Crystal & Case & Functional & Remark & Minimum O–Ta bond length [Å] & Longest O–Ta bond length [Å] \\
\hline
OH-terminated amorphous Ta2O5 (4.7 OH nm⁻²) & surface O atom (bonded to 2 Ta; 1.9 Å below the adsorbate-free surface's top heavy atom) beside the adsorbed product of the step O-H* + O-Ti(NMe2)3* → (O)2Ti(NMe2)2* + HNMe2 (earlier: Ti(NMe2)4 binds at O-H and loses NMe2 as HNMe2), surface coverage 0.79 nm⁻² & r2SCAN+rVV10 & one small patch, and a learned potential made the glass; the surface is metastable, as it has a lower form; the product may have lower forms & 1.88 & 1.93 \\